amorphous Ge28S19Se53 by r2SCAN with HSE06's shift (remark: a learned potential made the glass; this method failed a lab check: Tauc gap, between like materials) → calculated Tauc optical gap 2.00 eV
amorphous P2O5/Al2O3-doped SiO2 (8.8 mol% P2O5 and 8.2 mol% Al2O3) by r2SCAN with HSE06's shift (remark: a learned potential made the glass) → calculated Tauc optical gap 7.32 eV, n at 633 nm 1.497
amorphous Al85La15 oxide by r2SCAN with HSE06's shift (remark: a learned potential made the glass) → n at 633 nm 1.741
amorphous In0.49Zn0.32Sn0.19O1.435 by r²SCAN (remark: a learned potential made the glass) → dielectric constant κ (static) 14.6
amorphous La2O3/Y2O3/Al2O3-doped ZrO2 (11 mol% La2O3, 6.7 mol% Y2O3 and 4.3 mol% Al2O3) by r²SCAN (remark: a learned potential made the glass) → dielectric constant κ (static) 23.4
amorphous Al0.92Y0.08OxNy (N/(N+O) = 0.27) by r2SCAN+rVV10 (remark: a learned potential made the glass) → mass density 3.328 g/cm3, E-modulus 174 GPa, cation coordination number (mean) 4.44, bond length (mean) 1.884 Å, formation energy -2.71 eV per atom
amorphous As7S29Sb23Te41 by r2SCAN with HSE06's shift (remark: a learned potential made the glass) → n at 1550 nm 3.987
amorphous HfO2-Ta2O5-ZrO2 (22 mol% Ta2O5 and 6.1 mol% ZrO2, balance HfO2) by r2SCAN+rVV10 (remark: a learned potential made the glass) → mass density 8.446 g/cm3, E-modulus 112 GPa, cation coordination number (mean) 6.10, bond length (mean) 2.057 Å, formation energy -3.44 eV per atom
amorphous Ti0.64Zr0.36O2 by r²SCAN (remark: a learned potential made the glass) → dielectric constant κ (static) 28.4
amorphous Al2O3-BaO-La2O3-SiO2 (24.6 mol% Al2O3, 20.3 mol% La2O3 and 11.6 mol% SiO2, balance BaO) by r²SCAN (remark: a learned potential made the glass) → dielectric constant κ (static) 14.8
amorphous La31Hf28Si21Nb20 oxide by r2SCAN with HSE06's shift (remark: a learned potential made the glass) → calculated Tauc optical gap 4.75 eV, n at 633 nm 1.978
amorphous Al2O3-ZrO2-TiO2 (34.1 mol% ZrO2 and 10.9 mol% TiO2, balance Al2O3) by r²SCAN (remark: a learned potential made the glass) → dielectric constant κ (static) 12.6